DFT results

With r²SCAN, we obtain for orthorhombic Mg3Pd5 (space group Pbam) a spectral reflectance R(λ) at 450 nm of 57 %, a spectral reflectance R(λ) at 550 nm of 60 %, a spectral reflectance R(λ) at 633 nm of 62 % and a spectral reflectance R(λ) at 650 nm of 63 %.
Calculations on orthorhombic CsCoPdF6 (space group Imma) with r²SCAN+U shifted to the HSE06 gap yield a static refractive index n(0) of 1.84, an optical dielectric constant of 3.40, a n at 589 nm of 2.37, a birefringence in the long-wavelength limit of 0.221, a Δn at 589 nm of 0.736 and a lowest photon energy with direct absorption coefficient α_dir ≥ 1 μm⁻¹ of 1.98 eV.
With r²SCAN, we obtain for monoclinic La3Rh2Si4 (space group C2/m) a bulk modulus K of 97 GPa.
With r²SCAN, we obtain for Sc6Ag5Bi (space group Immm) a per-atom electron population of the occupied Sc(3d) states of 1.9, a scandium 3d band centre (filled states only, Fermi level at zero) of -1.82 eV, a per-atom electron population of the occupied Ag(4d) states of 9.7, a silver 4d band centre (filled states only, Fermi level at zero) of -5.33 eV, a per-atom electron population of the occupied Bi(6s) states of 1.7 and a bismuth 6s band centre (filled states only, Fermi level at zero) of -11.99 eV.